Calculated properties

| crystal | system | functional | remark | result |
|---|---|---|---|---|
| amorphous ternary oxide containing indium and gallium in a mole ratio of 3 to 1 | Ga atom (bonded to 5 O; 3.42 Å from the defect) at interstitial H (charge -1; as H on metal; nearest metals Ga at 1.5 Å, In at 2.3 Å, In at 2.5 Å, In at 3.3 Å and Ga at 3.4 Å) | DFT (r2SCAN) | such values missed their lab check; a learned potential made the glass; usually not the lowest form at this charge; includes a lasting rearrangement of the glass | quadrupole interaction constant C_Q of the ⁷¹Ga nucleus 15.1 MHz; ηQ 0.53 |
| non-crystalline InGaZnO₄ | Ga atom (bonded to 4 O; 3.05 Å from the defect) at interstitial H (charge +1; as a hydroxyl; nearest metals In at 2.4 Å, In at 2.6 Å, Ga at 2.9 Å, In at 3.0 Å and Ga at 3.1 Å) | LAK on r2SCAN geometries | such values missed their lab check; a learned potential made the glass | quadrupole interaction constant C_Q of the ⁷¹Ga nucleus -23.0 MHz |
| amorphous ternary oxide containing indium and gallium in a mole ratio of 1 to 2 | Ga atom (bonded to 4 O; 2.93 Å from the defect) at interstitial H (charge -1; as a hydroxyl; nearest metals In at 2.6 Å, In at 2.8 Å, Ga at 2.9 Å, Ga at 3.0 Å and Ga at 3.4 Å) | DFT (r2SCAN) | such values missed their lab check; a learned potential made the glass; metals trap two of the electrons, and in HSE06 such forms are almost never as stable as charge +1 | quadrupole interaction constant C_Q of the ⁷¹Ga nucleus 15.3 MHz; ηQ 0.45 |
| amorphous Ga2O3 | Ga atom (bonded to 5 O; to 4 O without the defect; 2.37 Å from the defect) at interstitial H (charge -1; as a hydroxyl; nearest metals Ga at 2.4 Å, Ga at 2.4 Å, Ga at 2.5 Å, Ga at 2.8 Å and Ga at 3.2 Å) | HSE06 on r2SCAN geometries | such values missed their lab check; a learned potential made the glass; metals trap two of the electrons, and in HSE06 such forms are almost never as stable as charge +1; includes a lasting rearrangement of the glass | quadrupole interaction constant C_Q of the ⁷¹Ga nucleus 20.1 MHz |
| amorphous In-Ga-Zn oxide (In:Ga:Zn = 4:2:3) | Ga atom (bonded to 4 O at 1.83 to 1.90 Å) (the higher in coupling of 2 such), defect-free, quenched sample 3 | r2SCAN with semicore states | such values missed their lab check; a learned potential made the glass; the sign means little, as η is near 1 | quadrupole interaction constant C_Q of the ⁷¹Ga nucleus 18.6 MHz |
| amorphous 1:3:2 indium-gallium-zinc oxide | Ga atom (neighbours O at 1.87, 1.88 and 1.89 Å; H at 1.56 Å; nearest metal Ga at 2.97 Å; 1.56 Å from the defect) at an O vacancy holding one H (charge +1; as H on metal; the missing O was bonded to 1 In, 1 Ga and 2 Zn; nearest metals Ga at 1.7 Å, Zn at 2.1 Å, Zn at 2.3 Å, In at 2.8 Å and Ga at 3.5 Å) | HSE06 on r2SCAN geometries | such values missed their lab check; a learned potential made the glass | quadrupole interaction constant C_Q of the ⁷¹Ga nucleus 18.3 MHz; ηQ 0.82 |
| amorphous In-Ga-Zn oxide (In:Ga:Zn = 2:1:1) | Ga atom (bonded to 4 O at 1.83 to 1.90 Å) (the higher in coupling of 2 such), defect-free, quenched sample 7 | LAK on r2SCAN geometries | such values missed their lab check; a learned potential made the glass | quadrupole interaction constant C_Q of the ⁷¹Ga nucleus 19.1 MHz |
| amorphous ternary oxide containing gallium and zinc in a mole ratio of 5 to 1 | Ga atom (bonded to 4 O at 1.82 to 1.89 Å), defect-free, quenched sample 1 | DFT (r2SCAN) | such values missed their lab check; a learned potential made the glass | quadrupole interaction constant C_Q of the ⁷¹Ga nucleus -16.6 MHz; ηQ 0.81 |
| amorphous 2:2:1 indium-gallium-zinc oxide | Ga atom (bonded to 4 O at 1.80 to 1.90 Å), defect-free, quenched sample 3 | DFT (r2SCAN) | such values missed their lab check; a learned potential made the glass | quadrupole interaction constant C_Q of the ⁷¹Ga nucleus -21.2 MHz; ηQ 0.49 |
| amorphous 2:3:1 indium-gallium-zinc oxide | Ga atom (bonded to 4 O at 1.83 to 1.86 Å), defect-free, quenched sample 2 | DFT (r2SCAN) | such values missed their lab check; a learned potential made the glass; the sign means little, as η is near 1 | quadrupole interaction constant C_Q of the ⁷¹Ga nucleus 10.3 MHz; ηQ 0.96 |